When BeSnSb2 (space group I-42d) is calculated with r2SCAN+rVV10, harmonic, the lowest wavenumber of the cell-doubling phonons calculated with r2SCAN (negative if imaginary) is 46 cm^-1, the maximum Γ-point phonon frequency ω_max (r²SCAN, no non-analytic term correction) is 492 cm^-1, the min. optical phonon freq. at Γ (DFT-r2SCAN, neg. if imag.) is 59 cm^-1, the mean vibrational frequency from the r²SCAN functional is 204 cm^-1, the r2SCAN ZPE is 38.0 meV/atom and the first phonon band gap edge ratio from r2SCAN (upper/lower, 1 when there is no gap) is 1.11. We ran r2SCAN+rVV10 on the (110) zincblende CdSe surface (space group F-43m) and found that its surface formation energy is 0.48 J/m^2. We ran r2SCAN+rVV10 on YInS3 (space group P21/m) and found that its total magnetic moment per atom is 0.00 Bohr magnetons per atom. When double perovskite La2MgTiO6 is calculated with HSE06 hybrid DFT, the κ_ph(300 K) along a from HSE06 Boltzmann transport calculations is 4.79 W m⁻¹ K⁻¹, the κ_ph,b (300 K, HSE06 BTE) is 3.86 W m⁻¹ K⁻¹, the HSE06 lattice thermal conductivity κ_lat in the c direction at 300 K from the phonon Boltzmann equation is 4.73 W m⁻¹ K⁻¹, the MFP below which phonons contribute 50% of κ_lat at 300 K (HSE06, BTE) is 76.3 nm, the average isotopically pure lattice thermal conductivity at 300 K (BTE, HSE06) is 4.37 W m⁻¹ K⁻¹ and the relative weight of the four-phonon channel in the scattering of phonons that carry heat, from HSE06-based Boltzmann transport at 300 K is 5.0 %. We ran r2SCAN meta-GGA on the (10-12) Ti2SiC MAX phase surface and found that its surface formation energy is 2.41 J/m^2. When Pu2Cu17 (space group R-3m) is calculated with r2SCAN meta-GGA, the mean atomic volume is 13.6 A^3/atom. When CaCdSe2 (space group P4/nmm) is calculated with r2SCAN+rVV10, the E_f is -1.49 eV atom⁻¹. We ran r2SCAN meta-GGA on the (110) Ca3Ga2Si3O12 garnet surface (remark: may be polar) and found that its surface formation energy is 1.98 J/m^2.